First-principles data

| crystal | system | method | remark | segregation energy from the sixth to the fourth atomic layer, negative if favourable [eV] |
|---|---|---|---|---|
| clean GaAs(001)-β2(2×4) | neutral Si atom on Ga's site, 2.55 nm² cell | RPBE//r2SCAN+rVV10 | r2SCAN+rVV10 missed its lab check; includes a rearrangement of the surface; the reference has a trapped carrier, so it depends on that one's depth | -0.19 |